optB88-vdW run on triclinic SiSn (#1), Sb(Sn) center (next to 2 Si and 2 Sn), 1-in-16 replacement (remark: doubtful: it includes the strain energy of another functional's geometry) finished: substitution energy E_sub = 0.40 eV
PET-OMat-S (machine-learned potential) run on tetragonal LaMnSiN (#129), Zn(Mn) center, 1-in-8 replacement finished: substitution energy E_sub = 0.57 eV
vdW-DF-C09 run on kotulskite (PdTe), Ir(Pd) center, 1-in-16 replacement (remark: doubtful: it includes the strain energy of another functional's geometry) finished: substitution energy E_sub = 1.08 eV
DFT (LDA) run on SiGe (P3m1), S substituting for Ge (site 1 of 3), 1 in 12 finished: substitution energy E_sub = 0.65 eV
hybrid DFT (HSE06) run on CdHg3Zn2S6 (P3m1), Au substituting for Zn (site 2 of 2), 1 in 6 (remark: doubtful: it includes the strain energy of another functional's geometry) finished: substitution energy E_sub = 2.91 eV
DFT (r2SCAN) run on tetragonal LaGa6Al (#123), Ni(Al) center, 1-in-4 replacement (remark: doubtful) finished: substitution energy E_sub = -1.22 eV
SevenNet-0 (machine-learned potential) run on orthorhombic Sr5Ag2Zn (#69), K(Sr) center (9-fold site), 1-in-20 replacement finished: substitution energy E_sub = 0.55 eV
MACE-MPA-0 (machine-learned potential) run on SnGe5SSe5 (Pm), Te substituting for Se (site 5 of 5), 1 in 10 (remark: doubtful: it relaxed to a cell whose proportions differ from the given one's by over 8%) finished: substitution energy E_sub = -0.01 eV